rVV10 gives a two-dimensional structure of Ni5AlSe2 (I4/mmm) (1 layer) a formation energy of -0.33 eV/atom.
MACE-MPA-0 (machine-learned potential) predicts that W2Ni3IrCo2 (Pm) has a formation energy of -0.13 eV/atom.
r²SCAN+D3(BJ) gives Hf2ZrTaSe8 (Pm) a formation energy of -1.38 eV/atom.
r2SCAN meta-GGA predicts that La4NiPd3Zn2 (Cm) has a formation energy of -0.63 eV/atom.
PET-OMat-S (machine-learned potential) predicts that Rh3Co4Ti (Pmm2) has a formation energy of -0.11 eV/atom.
GGA-PBEsol predicts that Ti3Cu4Ge2 (P-62m) has a formation energy of -0.41 eV/atom.
SevenNet-0 (machine-learned potential) predicts that Ti3MoRh2 (P4/mmm) has a formation energy of -0.69 eV/atom.
GGA-PBEsol gives TiTa2Mo3 (P4/mmm) a formation energy of -0.13 eV/atom.